Simulation summary

Crystal	Case	Theory	Remark	Result
Ru atom inserted into amorphous Ti37Al27C36	initially placed in the largest voids and relaxed, averaged over sites	r2SCAN	a learned potential made the glass	magnetic moment of Ru (at the easiest hop's saddle) 0.0 μB; distance from Ru to its nearest atom (at the easiest hop's saddle) 2.32 Å
low-density amorphous InGaZnO4 (5.53 g/cm³)	O atom (bonded to 2 Ga and 1 Zn at 1.87 to 2.03 Å), quenched structure 3, no defects	HSE06 on r2SCAN geometries	such values missed their lab check; a learned potential made the glass	quadrupole coupling C_Q of ¹⁷O 4.63 MHz
Cd_B in free-standing monolayer h-BN	-	dielectric-dependent range-separated hybrid r2SCAN	the conduction band edge is a weakly bound state; such values missed their lab check	transition level below conduction band (+1/0) 6.43 eV; transition level below conduction band (0/-1) 4.24 eV
initially bare Mo(100), after adsorbing 15.2 S per nm²	0.79 nm² cell	r2SCAN+rVV10	a rebuilt layer, which a real surface needn't reach; from a provisional projection; r2SCAN+rVV10's magnetism here may be an artefact	mean S-Mo ICOHP (added S bonded to 7 Mo, with at least one of those over 0.6 Å above it) -2.49 eV; mean S-Mo bond order ICOBI (added S bonded to 7 Mo, with at least one of those over 0.6 Å above it) 0.32
vacant O site in amorphous In–Ga–Zn oxide (In:Ga:Zn = 1:3:6)	-	DD-PBE0	a learned potential made the glass; not checked against measurements	standard deviation over sites of the lowest single-hop barrier (charge +2, the vacancy moves) 0.30 eV
hydrogenated amorphous silicon carbonitride (SiCN:H) with 39% H (modelled as Si36N22C28H54)	reaction Si-C + H2O → Si-OH + H-C of one molecule with one Si-C bond, at the bond with the lowest transition state found	PBE0-D3(BJ) on r2SCAN+rVV10 geometries	barely checked against measurements; the glass is a bond-switching model; probably about 0.2 eV too low, to judge by coupled cluster on molecules	activation barrier (from the molecule's lowest state beside the bond) 0.98 eV
oxygen-vacancy–nitrogen complex near the interface of an amorphous HfO2 film on amorphous In2O3	a-In2O3 side of interface 1, d = 1.3 Å	HSE06	one site in one model	net spin moment (charge state +2) 1 μB; length of the N atom's shortest bond, to O (charge state +2) 1.335 Å; intrinsic atomic orbital (IAO) charge of the N atom (charge state +2) -0.31 e; largest Hirshfeld spin of one atom, on N (charge state +2) 0.61 μB
hydroxylated (-111) surface of monoclinic HfO2 with 2.3 terminal and 2.3 bridging OH groups per nm²	F atom (bonded to Mo; F-Mo 1.86 Å) of intact adsorbed MoF6, at a coverage of 0.76/nm²	HSE06 ΔSCF on r2SCAN+rVV10 geometries	not checked against measurements; partly dissociated, with a bond stretched by over 18%	core-level F 1s binding-energy shift (relative to F bonded to Mo in gaseous MoF6) -3.45 eV
wurtzite Al0.67Sc0.33N with Ti on 6.25% of the cation sites and compensating vacancies on 2.08% of the cation sites	stress-free, one quasi-random Al28Sc16Ti3N48 cell, single domain	HSE06	the same calculation in r2SCAN+rVV10 missed its lab check	piezoelectric constant d33 39.9 pm/V; piezoelectric constant d31 -13.2 pm/V; piezoelectric constant d15 -1.1 pm/V; piezoelectric constant d33,f of a clamped film (along c) 18.50 pm/V
clean W(110)	reaction C2H3O2* + NH3 → AcOH + NH2* at a full inhibitor layer of acetic acid (bound by AcOH → C2H3O2* + ½ H2; 7.4 per nm²), 1.48 nm² surface unit cell	RPBE//r2SCAN+rVV10	r2SCAN+rVV10 missed its lab check on layers' densities and losses	activation barrier (from the adsorbed state) 2.48 eV; transition-state energy (relative to the separated reactants) 2.53 eV; reaction energy (from the separated reactants to the adsorbed products) 2.21 eV; reaction energy (from the separated reactants to the separated products) 0.76 eV; reaction energy (from the separated reactants to the separated products, with the surface annealed) 0.01 eV; desorption energy of the gaseous product -1.45 eV
gas-phase dissociative electron attachment e⁻ + IrMeCl3 → IrMeCl2 + Cl⁻	-	B2GP-PLYP-D3(BJ)//ωB97X-D3(BJ)	not checked against measurements	thermochemical threshold energy at 0 K -1.06 eV
OH-terminated a-MoO3 (4.1 OH/nm²) as a model for molybdenum native oxide	reaction O-H* + MoOCl4 → O-MoCl4(OH)*, 1.46 nm² surface unit cell	HSE06-D3(BJ)//r2SCAN+rVV10	not checked against measurements; one patch of a glass that a learned potential made	reaction energy (from the separated reactants to the adsorbed products) 0.04 eV